DFT (PBEsol) run on Co [P63/mmc], step along [1-210] (that of faces tilted towards (10-10)) on the (10-11) surface, unreconstructed, terrace ending in a close pair of planes, one layer high, from the vicinal (40-43) surface with terraces 17.0 Å wide, lowest-energy edge termination in PBEsol, whose least coordinated atom is Co with 8 neighbours, mean over the Co atoms with 9 neighbours within 2.92 Å finished: outward displacement from the bulk site (normal to the vicinal surface) = -0.01 Å, mean change in its bond lengths from the bulk = -0.4 %, centre of its occupied d states (relative to the Fermi level) = -2.02 eV, atomic magnetic moment = 1.71 μB
HSE06-D3(BJ)//r²SCAN+rVV10 with a ωB97M-V cluster correction run on β-Si3N4(0001) slab with 6.0 NH2 and 6.0 NH surface sites per nm², reaction N-H* + Al(OiPr)3 → N-Al(OiPr)2* + iPrOH (first ligand exchange), 1.50 nm² cell (remark: r2SCAN+rVV10 missed its lab check on barriers; the path ends above the lowest product, and the step's own rise may be far lower) finished: overall barrier (largest rise from any state to a later one, desorption included) = 2.27 eV
DLPNO-CCSD(T)/CBS//B3LYP-D4 plus ωB97M-V/SMD solvation run on hydrolytic cleavage in water of the silicon–fluorine bond on a halogen-etched silicon surface modeled as a Si(SiH3)3–F cluster, 2 further explicit waters, in pure water, associative path (remark: this method missed its lab check) finished: Gibbs energy barrier at 25 °C (largest rise from the reactants or any minimum reached first) = 100.1 kJ/mol, log10 of the Eyring rate per bond in s⁻¹ (25 °C, in pure water) = -4.8
r²SCAN with HSE06 band edges run on Ga7AlAs8 [F-43m], W on Al's site, an ordered alloy (remark: spin-orbit coupling matters here, and is left out; less sure for a partly filled d or f shell) finished: transition level above valence band (+1/0) = 0.95 eV, transition level below conduction band (+1/0) = 0.54 eV, transition level above valence band (0/-1) = 1.30 eV, transition level below conduction band (0/-1) = 0.19 eV
DFT (PBEsol) run on α-cristobalite SiO2(101) surface with 4.9 single silanol groups per nm², band of the bend of OH bonded to Si (mixed with the motion of the slab's own bonds; Si-O stretch of OH bonded to Si; the lower in wavenumber of 2 such; one mode per cell) at the reacting site after the step Mg-O-H* + HfCl4 → Mg-O-HfCl3* + HCl (earlier: MgCp2 binds at O-H and loses Cp as CpH, then H2O replaces the grafted group's Cp with OH, releasing CpH), 1.6 nm² cell (remark: not checked against measurements; the product may have lower forms; less sure, as it couples to atoms that were held; rough, from few k-points) finished: infrared intensity (per cell, summed over both in-plane directions) = 250 km/mol
r2SCAN meta-GGA run on niobium nitride Nb4N3 [I4/mmm, tetragonal], Au diffusion by exchange with a vacancy, on Nb's site, paired with a vacancy of Nb (remark: this method missed its lab check) finished: activation energy of diffusion at a fixed vacancy concentration = 3.23 eV
r2SCAN meta-GGA run on a-Ga-Zn-O (cation ratio Ga:Zn = 2:1), O atom (bonded to 3 Ga; 3.56 Å from the defect) at an O vacancy (charge +2; the missing O was bonded to 2 Ga and 1 Zn; nearest metals Zn at 1.9 Å, Ga at 1.9 Å, Ga at 3.0 Å, Zn at 3.3 Å and Ga at 3.5 Å) (remark: not checked against measurements; a learned potential made the glass; without the cell's charged background, about 0.2 eV higher per unit of positive charge; with the core hole its sign may differ) finished: initial-state O 1s binding-energy shift (relative to its element's mean in the defect-free film) = 0.67 eV, initial-state O 1s binding-energy shift (relative to the same atom without the defect) = 0.27 eV
DFT (PBEsol) run on polar orthorhombic (Pca21) HfO2 with Sr on 3.12% of the cation sites, compensating vacancies on 1.56% of the O sites and uncompensated vacancies on 1.56% of the O sites, stress-free, one quasi-random Hf31SrO62 cell, uniform polarization reversal through the tetragonal structure (remark: not checked against measurements; the tetragonal structure is distorted) finished: switching barrier = 68.8 meV per formula unit, energy of the reversed state relative to the start, with the dopants left in place = 34.3 meV per formula unit, spontaneous polarization (half the charge switched along c) = 49.7 μC/cm²
r2SCAN meta-GGA run on Ga substituting for Si near the SiO2/Al0.25Ga0.75N interfaces on both polar faces, 2.3 Å into the amorphous SiO2 from interface 1, the metal face, (0001), of Al0.25Ga0.75N against SiO2, at a site bonded to 4 O (remark: one site in one model; shallow levels aren't counted) finished: stable charge across the gap of Al0.25Ga0.75N = -1 e
transition-state theory on r²SCAN+rVV10 run on hydrogenated amorphous silicon carbide (SiC:H) with 42% H (modelled as Si40C44H60), reaction Si-C + HBr → Si-Br + H-C of one molecule with one Si-C bond, at one 1.9 Å bond picked for a low transition state, with the attacked Si bonded to 4 C, and the leaving C to 4 Si at angles of 84°, 104° and 136° to the bond (remark: not checked against measurements; the glass is a bond-switching model; may be several orders of magnitude too high; the highest of 2 saddles; the molecule is no longer intact at the start; rough, as the saddle's unstable mode wasn't resolved; no tunnelling or back reaction) finished: log10 of the rate constant in s⁻¹ (once the molecule is beside the bond, 25 °C) = 2.8
r²SCAN on r²SCAN+rVV10 geometries run on bare, unpassivated (100) TiN, O atom (bonded to C and Si) of intact adsorbed Si(OEt)4, coverage 0.86 per nm² finished: Bader charge of O (ground state) = -1.39 e
r²SCAN+rVV10 run on bare monoclinic HfO2(-111), gain peak (mostly the antisymmetric C-H stretch of CH3 bonded to N) in the infrared difference spectrum (after less before, reacting groups only, field normal to the surface, 20 cm-1 line width) of the step SiMe2(NMe2)2 → SiMe2(NMe2)* + NMe2*, 1.3 nm² cell (remark: such values missed their lab check in r2SCAN+rVV10; the product may have lower forms) finished: harmonic wavenumber = 3035 cm-1
HSE06 hybrid DFT run on N vacancy near the Si3N4/polar-Al0.25Ga0.75N interfaces, 5.9 Å into the Al0.25Ga0.75N from interface 2, the N face, (000-1), of Al0.25Ga0.75N against Si3N4, at a site bonded to 2 Al + 2 Ga (remark: one site in one model) finished: net spin moment (charge state -1) = 0.00 μB, shortest distance across the vacancy, Al-Ga (charge state -1) = 2.92 Å
HSE06 ΔSCF on r²SCAN geometries run on amorphous In-Ga-Zn oxide (In:Ga:Zn = 2:3:1), In atom (with a share of the trapped electrons; neighbours O at 2.18, 2.20, 2.28, 2.45 and 2.45 Å; nearest metal Ga at 2.65 Å; 4.14 Å from the defect) at interstitial H (charge -1; as a hydroxyl; nearest metals Ga at 2.4 Å, Zn at 2.6 Å, In at 2.8 Å, Ga at 3.0 Å and Ga at 3.1 Å) (remark: not checked against measurements; a learned potential made the glass; metals trap two of the electrons, and in HSE06 such forms are almost never as stable as charge +1; includes a lasting rearrangement of the glass; without the cell's charged background, about 0.2 eV higher per unit of positive charge) finished: core-level In 3d binding-energy shift (relative to its element's mean in the defect-free film) = -0.12 eV
PBEsol ΔSCF on r²SCAN+rVV10 geometries run on hydroxylated m-ZrO2(-111) at a bridging OH coverage of 4.5 nm⁻², C atom (in C12H10Co2O6; bonded to H, C and 2 Co) of reacted dicobalt hexacarbonyl tert-butylacetylene (rearranged), coverage 0.75 per nm² (remark: its lab check passed, but had no case like this; other products may be lower) finished: core-level C 1s binding energy (from the vacuum level of the adsorbate-free surface, calibrated to one measured line) = 289.77 eV
r²SCAN+rVV10 run on clean Si(001)-2×1, with its top layer of P, neutral In atom on Si's site, 2.36 nm² cell (remark: includes a rearrangement of the surface) finished: change in the cell's outward dipole (with In in the third atomic layer (under a dimer row), from the slab with In in the ninth atomic layer) = -0.03 e Å
r2SCAN meta-GGA run on interstitial H in non-crystalline In-W oxide of metal ratio In:W = 5:1, 165-atom sample no. 2, Fermi level at the conduction band minimum, against ½H2 (remark: a learned potential made the glass; not checked against measurements; includes a lasting rearrangement of the glass) finished: formation energy at the most stable site (charge -1, as a hydroxyl beside two trapped electrons) = -0.17 eV
G0W0@ωB97X-D3(BJ)//ωB97X-D3(BJ) run on gaseous PdCl2(PMe3), name: dichloro(trimethylphosphine)palladium (remark: not checked against measurements) finished: binding energy of occupied level 1 (counted from the highest, with levels of like energy grouped) = 8.9 eV, binding energy of occupied level 2 (counted from the highest, with levels of like energy grouped) = 9.3 eV, binding energy of occupied level 3 (counted from the highest, with levels of like energy grouped) = 9.5 eV, binding energy of occupied level 4 (counted from the highest, with levels of like energy grouped) = 10.5 eV, binding energy of occupied level 5 (counted from the highest, with levels of like energy grouped) = 10.7 eV, binding energy of occupied level 6 (counted from the highest, with levels of like energy grouped) = 10.7 eV
RPBE//rev-vdW-DF2 run on the reaction ZrCp2Cl2(g) + Si2H6(g) → ZrSi2(s) + 2 CpH(g) + H2(g) + 2 HCl(g) (remark: this method missed its lab check, putting depositions too far uphill) finished: electronic reaction energy = 2.71 eV, reaction free energy with each gas at 1 bar (200 °C) = 0.83 eV, reaction free energy with each gas at 1 bar (300 °C) = 0.45 eV, reaction free energy with each gas at 1 bar (400 °C) = 0.08 eV
RPBE//rev-vdW-DF2 run on SiH2Cl2(ad) → SiH2Cl(ad) + Cl(ad) on NiSi(111) (Ni/Si-terminated) with dmap precoverage 1.9 nm⁻², 1.54 nm² cell, dmap: 1-dimethylamino-2-propoxide (remark: not checked against measurements; an adsorbed state may be short-lived; only a state on top of the layer, and a chemisorbed one may have been missed; the layer has a lower arrangement that the search missed) finished: reaction energy (each species adsorbed separately) = -0.67 eV
r²SCAN+rVV10 run on amorphous HfAl2O5, one Ne atom, at one cell's bottleneck, in a ring of 2 Al, 2 Hf and 4 O atoms, centred 1.65 Å from the nearest atom of the undisturbed glass, closest contact Ne to Al 2.15 Å, at the transition state (remark: a learned potential made the glass) finished: harmonic wavenumber of the guest with the glass held still (highest mode) = 460 cm-1, harmonic wavenumber of the guest with the glass held still (2nd highest mode) = 350 cm-1
HSE06 hybrid DFT run on β-Ga2O3 [C2/m], Ca on Ga's site next to a vacancy of O, charge +3, spin 1, on the Ga site with 4 O at a mean 1.84 Å and the O site with 3 Ga at a mean 1.91 Å, about C1 symmetry, nucleus: Ga with 6 O at 1.92 to 2.07 Å, 2.07 Å from the atom with the most spin, mean of 2 alike (remark: the isotropic part lacks core polarization) finished: principal ⁶⁹Ga hyperfine value (smallest in size) = -22.9 MHz, principal ⁶⁹Ga hyperfine value (middle in size) = -23.3 MHz, principal ⁶⁹Ga hyperfine value (largest in size) = -23.7 MHz
PBEsol on HSE06 geometries run on all-amorphous ZrO2-on-Al2O3 stack, O vacancy (charge 0; 0.9 Å into the amorphous Al2O3 from the interface; nearest its centre are Al at 1.9 Å, Zr at 2.3 Å and O at 2.4 Å) in a stack (remark: atoms' shifts narrowly missed their lab check; one small model of the interface; includes a wider rearrangement of the stack) finished: initial-state O 1s binding-energy shift caused by the defect (one atom 2.9 Å from the defect's centre) = 0.63 eV, initial-state O 1s binding-energy shift caused by the defect (one atom 3.0 Å from the defect's centre) = 0.22 eV, initial-state O 1s binding-energy shift caused by the defect (one atom 3.1 Å from the defect's centre) = 0.24 eV, initial-state O 1s binding-energy shift caused by the defect (one atom 3.3 Å from the defect's centre) = 0.38 eV, initial-state O 1s binding-energy shift caused by the defect (one atom 3.4 Å from the defect's centre, the 3rd highest in value of 3 sorts there) = -0.21 eV, initial-state O 1s binding-energy shift caused by the defect (one atom 3.4 Å from the defect's centre, the 2nd highest in value of 3 sorts there) = 0.19 eV
r²SCAN+rVV10 run on wurtzite Zn0.67Mg0.33O with Be on 4.17% of the cation sites, stress-free, one quasi-random Zn30Mg16Be2O48 cell finished: effective coordination number of Zn = 4.0, mean bond length of Zn = 1.969 Å, effective coordination number of Mg = 4.0, mean bond length of Mg = 1.959 Å, effective coordination number of Be = 4.0, mean bond length of Be = 1.705 Å